Computed values

According to PBEsol, Mg-substituted perovskite SrZrO$_{3}$ (1 Mg on Sr sites per 8 formula units) (stress-free cell, symmetry Pm) (remark: not checked against measurements) has a lowest optical phonon frequency at q = 0 (40-atom cell, no non-analytic correction) of 72 cm⁻¹ and a frequency of the hardest optical Γ mode in the 40-atom cell with no LO-TO correction of 781 cm⁻¹.
At the PBEsol level, perovskite BaTiO3 with 1 Na for Ba and 1 F for O in 8 formula units (lowest arrangement found, stress-free, space group P1) (remark: not checked against measurements; functionals give different space groups) shows a lowest optical phonon frequency at q = 0 (40-atom cell, no non-analytic correction) of 49 cm⁻¹ and a frequency of the hardest optical Γ mode in the 40-atom cell with no LO-TO correction of 794 cm⁻¹.